Formula	Space group	Method	Result
CaSiN2	I-42d	DFT-r2SCAN	∂Eg/∂p 18.1 meV/GPa; computed hydrostatic deformation potential of the gap (dE_g/dlnV) -2.49 eV; incompressibility K 138 GPa
tetragonal Cu4HfTe4	I-42m, tetragonal	r2SCAN+rVV10	∂Eg/∂p -36.4 meV/GPa; computed hydrostatic deformation potential of the gap (dE_g/dlnV) 2.17 eV; computed slope of the minimum direct gap vs. ln(V/V0) 1.42 eV; incompressibility K 59.7 GPa